Computed values

diamond cubic silicon, fluorine interstitial defect (F$_{i}$), ground-state configuration along the migration path; GGA-PBEsol (remark: the same calculation in r2SCAN missed its lab check); one third of the trace of the isotropic elastic dipole tensor, Tr(P)/3, in the -1 charge state with the Fermi energy at the valence-band edge (positive if the defect expands the lattice) 3.1 eV
B2 ruthenium aluminide (Pm$\bar{3}$m), rhenium atom occupying a ruthenium lattice site (ReRu); r²SCAN (remark: not checked against measurements); isotropic elastic dipole (positive for lattice expansion) 3.0 eV